Within PBEsol + Kubo-Greenwood, randomly placed Y vacancies in Al2Y (Fd-3m) (5.9 per 100 lattice sites, or 18% of the Y sites, atoms at rest, averaged over directions) (remark: not checked against measurements) is found to have a residual resistivity of 106 μΩ cm and a residual resistivity per defect concentration of 18 μΩ cm per % of sites.
Randomly placed Si atoms on Ti sites in orthorhombic TiSi2 (Fddd, orthorhombic) (concentration 19% on the titanium sublattice, 6.2 per 100 sites overall, frozen ions, orientationally averaged) was studied in LDA + Kubo-Greenwood on PBEsol geometries (remark: not checked against measurements; many defects may have changed form on relaxing), where its residual resistivity equals 103 μΩ cm and its residual resistivity per defect concentration equals 17 μΩ cm per % of sites.
Randomly placed Si atoms on Ti sites in cubic TiC (Fm-3m, cubic) (concentration 6% on the titanium sublattice, 2.9 per 100 sites overall, frozen ions, orientationally averaged) was studied in r2SCAN + Kubo-Greenwood on PBEsol geometries (remark: not checked against measurements; over 15% unsure, as the sampled cells differ; the extrapolation to zero broadening is over 20% unsure; the cells have too few levels near the Fermi level for a sure extrapolation; unreliable and perhaps mostly an artifact, as the method gives even the perfect crystal a sizable resistivity; functionals differ widely on it), where its residual resistivity equals 9.4 μΩ cm and its residual resistivity per defect concentration equals 3.3 μΩ cm per % of sites.
Randomly placed C atoms on Si sites in cubic CoSi (P213, cubic) (concentration 24% on the silicon sublattice, 12.0 per 100 sites overall, frozen ions, orientationally averaged) was studied in r2SCAN + Kubo-Greenwood on PBEsol geometries (remark: not checked against measurements; unreliable and perhaps mostly an artifact, as the method gives even the perfect crystal a sizable resistivity; the host has few or slow carriers, so it may be off severalfold; many defects may have changed form on relaxing; not fully relaxed), where its residual resistivity equals 441 μΩ cm and its residual resistivity per defect concentration equals 37 μΩ cm per % of sites.
Randomly placed Al atoms on Ta sites in cubic Ta (Im-3m, cubic) (6.0 defects per 100 lattice sites, static lattice, directionally averaged) was studied in LDA + Kubo-Greenwood on PBEsol geometries (remark: not checked against measurements), where its residual resistivity equals 29.9 μΩ cm and its residual resistivity per defect concentration equals 5.0 μΩ cm per % of sites.
Antisite disorder in tetragonal TiAl3 (I4/mmm, tetragonal) (Al3Ti-type structure, Bragg-Williams order parameter 0.75, 1 for perfect order and 0 for a random alloy, static atoms, direction-averaged) was studied in LDA + Kubo-Greenwood on PBEsol geometries (remark: not checked against measurements), where its residual resistivity equals 162 μΩ cm.
Randomly placed Al atoms on V sites in tetragonal VAl3 (I4/mmm, tetragonal) (DO22 structure, 6.2 defects/100 lattice sites = 25% of V positions, stationary atoms, avg. over all directions) was studied in LDA + Kubo-Greenwood on PBEsol geometries (remark: not checked against measurements; unreliable and perhaps mostly an artifact, as the method gives even the perfect crystal a sizable resistivity; the host has few or slow carriers, so it may be off severalfold), where its residual resistivity equals 237 μΩ cm and its residual resistivity per defect concentration equals 38 μΩ cm per % of sites.
Randomly placed Al atoms on Rh sites in cubic AlRh (Pm-3m, cubic) (concentration 12% on the rhodium sublattice, 6.1 per 100 sites overall, frozen ions, orientationally averaged) was studied in PBEsol + Kubo-Greenwood (remark: not checked against measurements), where its residual resistivity equals 95.6 μΩ cm and its residual resistivity per defect concentration equals 16 μΩ cm per % of sites.